Calculated properties

Crystal & Symmetry & Case & Functional & Remark & Result \\
\hline
Hf3ZrO8 & Pmm2 & Y substituting for Hf (site 2 of 2), 1 in 6 & PBEsol & doubtful & net magnetic moment of the simulation cell (spin only) 0.314 μ_B; highest spin moment of any atom 0.034 μ_B \\
CeAl2 & Fd-3m & neutral Ce vacancy, 24-atom cell & PBE & doubtful & net magnetic moment of the simulation cell (spin only) 6.368 μ_B \\
GeSi$_2$O$_6$ & C2 & Bi at the Ge position, on 1 of 4 sublattice sites & PBEsol+D3(BJ) & - & net magnetic moment of the simulation cell (spin only) 1 μ_B; highest spin moment of any atom 0.140 μ_B \\
ordered Mg$_{0.5}$Cd$_{0.5}$Al$_2$O$_4$ & F$\bar{4}$3m & neutral Mg antisite on the Al site, 28-atom supercell & r²SCAN & - & net magnetic moment of the simulation cell (spin only) 0.999 μ_B; highest spin moment of any atom 0.157 μ_B \\
ordered In$_{1.5}$Al$_{0.5}$O$_3$ & R3 & Cd at the In position (site 1 of 3), on 1 of 12 sublattice sites & LDA & - & net magnetic moment of the simulation cell (spin only) 0.999 μ_B; highest spin moment of any atom 0.121 μ_B \\
6H-LiBa$_3$Ru$_2$O$_9$ & - & neutral vacancy on the O sublattice (6-fold site), 30-atom supercell & HSEsol & not the ground state & net magnetic moment of the simulation cell (spin only) 10 μ_B; highest spin moment of any atom 1.517 μ_B \\
Sr2RuHfO6 & I4/m & F substituting for O (4-fold site), 8.33% F & LDA & - & net magnetic moment of the simulation cell (spin only) 2.95 μ_B; highest spin moment of any atom 1.115 μ_B \\
Ba3Sr3P4O16 & C2/m & N substituting for O (site 1 of 6), 1 in 16 & PBE & - & net magnetic moment of the simulation cell (spin only) 1 μ_B; highest spin moment of any atom 0.502 μ_B \\
cubic caesium lithium molybdate & - & Mg at the Li position, on 1 of 4 sublattice sites & revPBE & doubtful & net magnetic moment of the simulation cell (spin only) 0.982 μ_B \\
Sc$_2$PbSnO$_6$ & R3 & Ti at the Sc position (site 1 of 2), on 1 of 6 sublattice sites & PBEsol & - & net magnetic moment of the simulation cell (spin only) 1 μ_B \\
silicon(IV) oxide & I$\bar{4}$ & B at the Si position, on 1 of 12 sublattice sites & LDA & - & net magnetic moment of the simulation cell (spin only) 1 μ_B; highest spin moment of any atom 0.244 μ_B \\
Ge$_2$N$_2$O & Cm & P at the O position, on 1 of 6 sublattice sites & PBE & - & net magnetic moment of the simulation cell (spin only) 1 μ_B; highest spin moment of any atom 0.880 μ_B \\
stannic sulfide & I4$_1$/amd & As at the S position, on 1 of 16 sublattice sites & LDA & doubtful & net magnetic moment of the simulation cell (spin only) 0.322 μ_B; highest spin moment of any atom 0.145 μ_B \\
molybdenum sulfoselenide & P$\bar{3}$m1 & Bi at the Mo position (next to 6 S), Bi doping level: 8.33% & LDA & doubtful & net magnetic moment of the simulation cell (spin only) 0.492 μ_B; highest spin moment of any atom 0.149 μ_B \\
WMoS3Se & P3m1 & Fe substituting for Mo, 1 in 4 & PBE+D3(BJ) & - & net magnetic moment of the simulation cell (spin only) 2.005 μ_B; highest spin moment of any atom 1.734 μ_B \\
Sr$_2$ZrRuO$_6$ & I4/m & neutral vacancy on the Sr sublattice, 30-atom supercell & HSE06 & - & net magnetic moment of the simulation cell (spin only) 8 μ_B; highest spin moment of any atom 1.494 μ_B \\